Calculated properties

[r2SCAN + spin-orbit coupling] LiTl(CO₃)₂ [R3̄, rhombohedral]: SOC-corrected r2SCAN band gap = 2.34 eV
[r²SCAN] Pt₆Zn₅Si [Immm, orthorhombic]: mean Bader basin volume V_Bader of Pt = 18.2 Å3, mean Bader basin volume V_Bader of Zn = 10.3 Å3, mean Bader basin volume V_Bader of Si = 8.8 Å3
[r2SCAN+U] vanadium fluorophosphate [P1̄, triclinic]: elastic stiffness C24 = -2.0 GPa, elastic stiffness C25 = -11.6 GPa, elastic stiffness C26 = -10.6 GPa, elastic stiffness C34 = 22.7 GPa, elastic stiffness C35 = -5.0 GPa, elastic stiffness C36 = 10.3 GPa
[HSE] C₁₈H₁₅ClN₂ [P1̄, triclinic]: calculated energy band gap = 3.16 eV
[r2SCAN+rVV10] Ba₂YTe₃ [C2/m, monoclinic]: electronic density of states at the Fermi level N(EF) = 0.36 per eV per atom
[r2SCAN+U] LaCrSnO₆ [P3̄1c, trigonal]: dE_g/dP = 0.2 meV/GPa, calculated band-gap deformation potential dE_g/d ln V = -0.03 eV, calculated direct band gap deformation potential ∂Eg,dir/∂ln V = -0.92 eV, slope of ln(magnetic moment) vs. ln(volume) = 0.99, incompressibility K = 134 GPa
[r²SCAN] AmS2 [P21/c]: saturation magnetic polarisation Js = 1.09 T, spin polarization at the Fermi level = 98 %
[r²SCAN] BaYbSi₄N₇ [P6₃mc, hexagonal]: mean Bader basin volume V_Bader of Ba = 21.6 Å3, mean Bader basin volume V_Bader of Yb = 12.1 Å3, mean Bader basin volume V_Bader of Si = 3.4 Å3, mean Bader basin volume V_Bader of N = 15.3 Å3
[r²SCAN] Ca₂Cu₄ZnSi₃ [P4̄m2, tetragonal]: C_abs/V of a small sphere in water (400–700 nm) = 27 μm²/μm³, C_abs/V of a small sphere in water (700–1350 nm) = 5.5 μm²/μm³
[r2SCAN+rVV10] Tl₅Br₄Cl [Immm, orthorhombic]: Vzz(Cl) = -0.50 ×10²¹ V/m², ηQ(Cl) = 0.36, size of the Cl NMR quadrupolar coupling CQ = 0.989 MHz, highest-frequency Cl NQR line = 0.505 MHz
[r²SCAN] Li₄AgPu₃S₈ [R3̄m, rhombohedral]: shortest Li–S distance = 2.69 Å, shortest Pu–S distance = 2.71 Å, shortest Ag–S distance = 2.77 Å
[r2SCAN+U] Na₂Co(HPO₃)₂ [P2₁2₁2₁, orthorhombic]: number of electrons in occupied 2p states per O atom = 5.1, normalized first moment of the occupied O 2p projected density of states about the VBM = -3.21 eV
[HSE] BaCuOsO5 [C2/c]: calculated energy band gap = 0.64 eV
[r2SCAN+rVV10] LiPb₂SbTe₄ [P2/m, monoclinic], 121Sb Mössbauer parameters: Sb Mössbauer isomer shift with respect to InSb = -6.25 mm/s, e²qQ for Sb = 2.22 mm/s, Vzz(Sb) = -5.06 ×10²¹ V/m², ηQ(Sb) = 0.18
[r2SCAN+U] NiCr₂V₃(PO₄)₆ [P1, triclinic]: bulk elastic modulus = 157 GPa
[r²SCAN] Ti₂MnIr [P4/mmm, tetragonal]: unscreened free-electron (Drude) plasma energy = 2.77 eV, lowest principal unscreened plasma frequency = 2.54 eV, lowest plasmon frequency = 13.21 eV, solar absorptance αs (opaque) = 42 %, luminous transmittance of a 10 nm thick film = 11 %, width of the hyperbolic frequency range = 0.00 eV
[r²SCAN] TiMnCoSi [F4̄3m, cubic]: mean atomic volume = 11.4 Å³ per atom
[r²SCAN] Pt11In5 [P2/m]: unscreened plasma frequency = 2.41 eV, rms Fermi velocity ⟨v_F²⟩^(1/2) = 2.85 ×10⁵ m/s, ρλ = 26.5 ×10⁻¹⁶ Ω m², ħω_p,min = 2.26 eV, ħω_p (max) = 2.51 eV, ρλ product along the best axis = 23.4 ×10⁻¹⁶ Ω m²
[r2SCAN+rVV10] BaEuMgSb₂ [Cmc2₁, orthorhombic]: modulus of rigidity = 23.4 GPa, modulus of elasticity in tension = 57.7 GPa, Poisson's ratio ν = 0.23, mass per unit volume = 5.43 g/cm³, incompressibility K = 34.0 GPa, A^U = 0.72
[r²SCAN] LaNi4Sn [Cmmm]: calculated energy band gap = 0.00 eV
[r2SCAN+U] MgV₄O₈ [Pm, monoclinic]: E above hull = 82 meV/atom, mass per unit volume = 4.30 g/cm³
[r²SCAN] Sr2Ag4Zn3In [P-4m2]: enthalpy of formation = -0.23 eV atom⁻¹
[r2SCAN+rVV10] VSbTe₄ [C2/m, monoclinic]: magnetic moment = 0.25 μB/atom
[r²SCAN] Ba2PuNbO6 [C2/m]: E above hull = 0.0 meV/atom, E_coh = 6.33 eV atom⁻¹, mass per unit volume = 7.49 g/cm³, spin-orbit-corrected formation energy per atom = -3.244 eV atom⁻¹